DFT results

Within LAK on r²SCAN geometries, a Ga atom (bonded to 4 O at 1.81 to 1.91 Å) (the lower in coupling of 2 such) in amorphous InGaZnO4 (cooled at 270 K/ps) (defect-free, quenched sample 6) (remark: such values missed their lab check; a learned potential made the glass) is found to have a C_Q (e²qQ/h) of ⁷¹Ga of 12.5 MHz.

Within HSE06 on r²SCAN geometries, a Ga atom (bonded to 5 O; 3.42 Å from the defect) at interstitial H (charge -1; as H on metal; nearest metals Ga at 1.7 Å, Ga at 1.8 Å, Ga at 2.6 Å, Ga at 3.2 Å and Ga at 3.4 Å) in non-crystalline Ga2O3 (remark: such values missed their lab check; a learned potential made the glass; usually not the lowest form at this charge; the sign means little, as η is near 1) is found to have a C_Q (e²qQ/h) of ⁷¹Ga of 13.9 MHz.

A Ga atom (bonded to 5 O; to 4 O without the defect; 2.51 Å from the defect) at interstitial H (charge -1; as a hydroxyl; nearest metals Ga at 2.4 Å, Ga at 2.4 Å, Ga at 2.5 Å, Ga at 2.5 Å and Ga at 2.6 Å) in amorphous ternary oxide containing gallium and zinc in a mole ratio of 2 to 1 was studied in HSE06 on r²SCAN geometries (remark: such values missed their lab check; a learned potential made the glass; metals trap two of the electrons, and in HSE06 such forms are almost never as stable as charge +1), where its C_Q (e²qQ/h) of ⁷¹Ga equals 28.2 MHz.